Within rev-vdW-DF2, VHfSe2S2 (P3m1) is found to have a near-Fermi-level density of states (DOS, window half-width ≈ 0.2 eV) of 0.328 states/eV per atom, an electron spin polarization in an energy window around EF of 74.75 % and a highest spin magnetic moment among all atomic sites of 1.148 μB. CsCl-type RhMg (Pm-3m) was studied in r2SCAN, where its near-Fermi-level density of states (DOS, window half-width ≈ 0.2 eV) equals 0.485 states/eV per atom, its G_VRH equals 65.87 GPa, its Hill-averaged Young's modulus equals 169.0 GPa, its elastic tensor component C11 equals 196.5 GPa, its elastic tensor component C12 equals 96.51 GPa and its elastic tensor component C44 equals 79.23 GPa. Within PBEsol, hcp copper (initial structure: hcp) is found to have a near-Fermi-level density of states (DOS, window half-width ≈ 0.2 eV) of 0.340 states/eV per atom and a ⟨vF⟩ of 9.401 10⁵ m/s. Within PBE+D3(BJ), ZrTiSe4 (P-3m1) is found to have a near-Fermi-level density of states (DOS, window half-width ≈ 0.2 eV) of 0.224 states/eV per atom. BaSrNb2O6 (Fm-3m) was studied in PBE, where its near-Fermi-level density of states (DOS, window half-width ≈ 0.2 eV) equals 0.263 states/eV per atom, its G_VRH equals 85.73 GPa, its Hill-averaged Young's modulus equals 220.6 GPa, its elastic tensor component C11 equals 324.1 GPa, its elastic tensor component C12 equals 96.19 GPa and its elastic tensor component C44 equals 70.77 GPa. B2 GaCo (biaxial ε∥ = +3%, (110) plane) was studied in r2SCAN, where its near-Fermi-level density of states (DOS, window half-width ≈ 0.2 eV) equals 0.556 states/eV per atom, its ⟨vF⟩ equals 2.733 10⁵ m/s, its energy relative to the unstrained structure equals 20.62 meV atom⁻¹ and its mean in-plane stress σ∥ (positive = tensile) equals 9.119 GPa. Within PBEsol, Co₂Fe₃O₅ (R-3m) (-1.5% strain applied along the [0001] axis) (remark: doubtful) is found to have a near-Fermi-level density of states (DOS, window half-width ≈ 0.2 eV) of 0.818 states/eV per atom and an electron spin polarization in an energy window around EF of -82.72 %. Within r2SCAN, ordered In₀.₅Ga₀.₅Sb₀.₅As₀.₅ (R3m) is found to have a near-Fermi-level density of states (DOS, window half-width ≈ 0.2 eV) of 0.072 states/eV per atom.